Simulation summary

crystal & system & functional & minimum adsorbate–surface C–Ir distance [angstrom] & longest carbon-carbon bond length in the adsorbate [angstrom] \\
\hline
cyclo[C(CHCH3)CHCHCHCH] adsorbed on Ir(111) precovered with 5.8 O per nm² & A = 1.03 nm² & rev-vdW-DF2 & 2.15 & 1.52 \\